DFT results

CuNi₂Ta (Pmmn, No. 59) by DFT-PBEsol => density of states within about 0.4 eV of the Fermi level 0.568 states/eV per atom
MgZn2Se3 (I-4m2), (100) surface, 4.0 Å film by DFT-r2SCAN => surface energy 0.38 J/m2
AlB2-type yttrium diboride, (10-11) surface plane, slab thickness = 20.5 Å by DFT-HSE06 => calculated band gap 0.00 eV [experiment: bulk YB2 (P6/mmm): band gap = 0 eV (metallic, no gap)]
MgCdSn8Te10 (P4/m) by DFT-r2SCAN => energy of mixing from CdSn4Te5 and MgSn4Te5 in the I4/m structure 0.523 meV/atom
Zn₂Co₃Nb₂ (R-3m, No. 166) by MACE-MPA-0 (machine-learned potential) => shear modulus (Hill average) 56.10 GPa, Young's modulus (Hill average) 150.0 GPa, elastic constant C11 290.8 GPa, elastic constant C12 134.6 GPa, elastic constant C13 90.78 GPa, elastic constant C33 205.0 GPa
NbNi (Pmma) by DFT-PBEsol => density of states within about 0.4 eV of the Fermi level 0.986 states/eV per atom
MgTi2Sn (P4/mmm), Pb substituting for Mg, 1 in 8 by DFT-r2SCAN => substitution energy 0.33 eV
Pt₂LaGe (Pnma, No. 62), (100) surface plane, slab thickness = 11.4 Å by optB88-vdW => work function 4.75 eV